First-principles data

At the r2SCAN+rVV10 level, BeGeSb2 in I-42d shows a D_calc of 5.37 g/cc, a ΔE vs. competing phases of 16 meV atom⁻¹ and a cohesive energy E_c of 3.36 eV per atom.
According to r²SCAN, Nb8Ge in Fmmm has a D_calc of 8.51 g/cc, a ΔE vs. competing phases of 95 meV atom⁻¹, a cohesive energy E_c of 6.22 eV per atom and a N(E_F) of 0.83 per eV per atom.
At the r2SCAN+rVV10 level, Y2C3Sb in C2/m (ISPIN = 1) shows a D_calc of 5.12 g/cc, a cohesive energy E_c of 6.34 eV per atom and a N(E_F) of 0.259 per eV per atom.
According to r2SCAN+rVV10, Zr3CO4 in P42/mmc has a D_calc of 5.59 g/cc, a ΔE vs. competing phases of 317 meV atom⁻¹, a cohesive energy E_c of 7.42 eV per atom and a N(E_F) of 0.14 per eV per atom.
According to r2SCAN+rVV10, Ti2CN4 in P-1 has a D_calc of 3.14 g/cc, a ΔE vs. competing phases of 84 meV atom⁻¹, a cohesive energy E_c of 6.36 eV per atom and a N(E_F) of 0.15 per eV per atom.
According to r²SCAN, Al2BeC2 in P-3m1 has a D_calc of 2.93 g/cc and a cohesive energy E_c of 5.06 eV per atom.
At the r²SCAN level, AuPd2Ni2 in I4/mmm shows a D_calc of 12.72 g/cc, a ΔE vs. competing phases of 36 meV atom⁻¹, a cohesive energy E_c of 4.20 eV per atom and a N(E_F) of 0.60 per eV per atom.
At the r2SCAN+rVV10 level, GaBa4LiSb4 in Pban shows a D_calc of 5.13 g/cc, a ΔE vs. competing phases of 4 meV atom⁻¹ and a cohesive energy E_c of 3.59 eV per atom.
At the r²SCAN level, In2NiTe4 in P-3m1 shows a D_calc of 5.81 g/cc, a ΔE vs. competing phases of 44 meV atom⁻¹ and a cohesive energy E_c of 2.99 eV per atom.
According to r²SCAN, InScBa3N4 in P-1 has a D_calc of 4.95 g/cc, a ΔE vs. competing phases of 117 meV atom⁻¹, a cohesive energy E_c of 4.40 eV per atom and a N(E_F) of 0.16 per eV per atom.
According to r²SCAN, V2Ta4Sr5Ba2O21 in R32 has a D_calc of 7.00 g/cc, a ΔE vs. competing phases of 35 meV atom⁻¹, a cohesive energy E_c of 6.57 eV per atom and a N(E_F) of 0.07 per eV per atom.
At the r²SCAN level, Al9P in P4/m shows a D_calc of 2.89 g/cc, a ΔE vs. competing phases of 212 meV atom⁻¹, a cohesive energy E_c of 3.51 eV per atom and a N(E_F) of 0.33 per eV per atom.
At the r²SCAN level, Mn7C in C2/m shows a D_calc of 6.25 g/cc, a ΔE vs. competing phases of 56 meV atom⁻¹, a cohesive energy E_c of 3.77 eV per atom and a N(E_F) of 0.61 per eV per atom.
At the r²SCAN level, In2Ca in Imma shows a D_calc of 5.47 g/cc, a ΔE vs. competing phases of 61 meV atom⁻¹, a cohesive energy E_c of 2.83 eV per atom and a N(E_F) of 0.35 per eV per atom.
At the r2SCAN+rVV10 level, ScYTe3 in P63/mmc shows a D_calc of 4.93 g/cc, a ΔE vs. competing phases of 177 meV atom⁻¹ and a cohesive energy E_c of 4.60 eV per atom.
At the r2SCAN+U+rVV10 level, CoLaGeO5 in Pbam (ISPIN = 1) shows a D_calc of 6.37 g/cc.
At the r2SCAN+U level, TiV2O4 in Pnma shows a D_calc of 4.41 g/cc and a ΔE vs. competing phases of 69 meV atom⁻¹.
At the r²SCAN level, AlLiH4 in Pbcn shows a D_calc of 1.31 g/cc, a ΔE vs. competing phases of 37 meV atom⁻¹ and a cohesive energy E_c of 2.61 eV per atom. When AlLiH4 (P21/c) is measured, the density is 917 kg/m³, or 0.917 g/cm³ (298 K) and the cohesive energy is 1472.7 kJ/mol (standard enthalpy of atomisation at 298 K).
At the r2SCAN+rVV10 level, AlHTe in P21/c shows a D_calc of 4.14 g/cc, a ΔE vs. competing phases of 26 meV atom⁻¹ and a cohesive energy E_c of 3.16 eV per atom.
According to r²SCAN, NbRuIn2Sn3 in P42/mcm has a D_calc of 8.47 g/cc, a ΔE vs. competing phases of 274 meV atom⁻¹, a cohesive energy E_c of 3.80 eV per atom and a N(E_F) of 0.60 per eV per atom.
According to r2SCAN+rVV10, Ag3Y2Sb3 in R3c has a D_calc of 7.10 g/cc, a cohesive energy E_c of 3.95 eV per atom and a N(E_F) of 0.037 per eV per atom.
According to r2SCAN+rVV10, Ge2TeS6 in P21 has a D_calc of 3.38 g/cc, a ΔE vs. competing phases of 48 meV atom⁻¹ and a cohesive energy E_c of 3.45 eV per atom.
At the r²SCAN level, CuNiSi2 in Cmcm shows a D_calc of 5.83 g/cc, a ΔE vs. competing phases of 67 meV atom⁻¹, a cohesive energy E_c of 4.69 eV per atom and a N(E_F) of 0.23 per eV per atom.
At the r2SCAN+rVV10 level, KAuSe2 in P4/mbm shows a D_calc of 6.09 g/cc, a ΔE vs. competing phases of -54 meV atom⁻¹ and a cohesive energy E_c of 3.22 eV per atom.